Calculated properties

According to HSE06, with the vacuum from r²SCAN+rVV10, a (001)-oriented weberite Cd2Sb2O7 surface has an IP (HSE06) of 7.01 eV and an EA (HSE06, most stable surface) of 4.41 eV.
According to HSE06, with the vacuum from r²SCAN+rVV10, a (0001)-oriented Cs2Ba2Mg3C6O18 surface in R-3 has an IP (HSE06) of 3.37 eV and an EA (HSE06, most stable surface) of -2.14 eV.